formula & symmetry & functional & remark & bulk elastic modulus [GPa] \\
\hline
tetragonal Na$_2$LiNbS$_4$ & P$\bar{4}$2m & PBEsol & - & 10 \\
rhombohedral NiMoF$_6$ & R$\bar{3}$ & LDA & doubtful: it relaxed to a cell whose proportions differ from the given one's by over 8% & 80 \\
rhombohedral Mg$_4$GeSn & R$\bar{3}$m & PBEsol & - & 48 \\
orthorhombic AgGaSeTe & I2$_1$2$_1$2$_1$ & PBEsol & - & 53 \\
cubic LiTiRhSn & F$\bar{4}$3m & PET-OMAD-S+D3(BJ) (machine-learned potential) & - & 146 \\
hexagonal TiNbAlN & P$\bar{6}$m2 & PBEsol & - & 181 \\
orthorhombic In$_5$N$_2$PSb$_2$ & Imm2 & MACE-MPA-0 (machine-learned potential) & - & 57 \\
trigonal VAlC$_2$ & P3m1 & PET-OMat-S (machine-learned potential) & - & 155 \\
Cd3PbSe4 & Pm-3m & PBEsol & - & 65 \\
WRu2Cu & Pmmm & PET-MAD-S 1.6 (machine-learned potential) & - & 251 \\
cubic MgZrF$_6$ & - & PBEsol & - & 80 \\
cubic LiLaScCd & F$\bar{4}$3m & HSE06 & - & 45 \\
tetragonal ScPt$_6$Zn & P4/mmm & PBEsol & - & 236 \\
tetragonal Y$_2$Sc$_2$Si$_2$N & I4/mmm & PBEsol & - & 103 \\
triclinic SbAs$_3$O$_4$F$_4$ & P1 & r2SCAN+D3(BJ) & - & 12 \\
MgSnCl6 & R-3 & r²SCAN & - & 29 \\
BaSbAsO6 & P312 & PBEsol & - & 104 \\
monoclinic RbVOBr$_4$ & C2 & r²SCAN & - & 9 \\
Ca4Co2NiPtN4 & Fmmm & PBEsol & - & 121 \\
tetragonal Ta$_2$Ag & P4/nmm & MACE-MPA-0 (machine-learned potential) & - & 127 \\
Mg2BeHgZn2Te4S2 & P1 & PBEsol & - & 51 \\
cubic LaYOs$_4$ & F$\bar{4}$3m & PBEsol & - & 212 \\
orthorhombic Li$_2$ZnI$_4$ & Cmmm & PET-OMAD-S+D3(BJ) (machine-learned potential) & - & 25 \\
Cu2Ga2SeSTe2 & C2 & SevenNet-l3i5 (machine-learned potential) & - & 57 \\
orthorhombic YLuCo$_2$C$_2$ & Fmmm & PBEsol & - & 155 \\
trigonal CsYSe$_2$ & P$\bar{3}$m1 & PBEsol & - & 38 \\
tetragonal Pt$_5$Al & P4/mmm & HSE06 & - & 250 \\
hexagonal LuHBr$_2$ & P6$_3$/mmc & PET-OMAD-S+D3(BJ) (machine-learned potential) & - & 36 \\
trigonal HfZrVN$_3$ & P3m1 & PET-OMat-S (machine-learned potential) & not the ground state & 233 \\
monoclinic WTaAl$_6$ & C2/m & PBEsol & - & 146 \\
trigonal RuCo$_2$Ag & P3m1 & PBEsol & - & 208 \\
MgZn3Se3Te & P3m1 & PBEsol & - & 55 \\